* trinickel aluminide (Ni₃Al) in Pm3̄m, chemical (antisite) disorder, long-range order parameter 0.49, where 1 is ordered and 0 random, begun with parallel moments, atoms at rest, averaged over directions: PBEsol + Kubo-Greenwood (remark: not checked against measurements; spin-orbit coupling, which is left out, would probably raise it; any ferromagnetism of this host is weak, and may not be real) residual resistivity of one spin channel alone (spin parallel to the starting moments) 120 μΩ cm, residual resistivity of one spin channel alone (spin antiparallel to the starting moments) 140 μΩ cm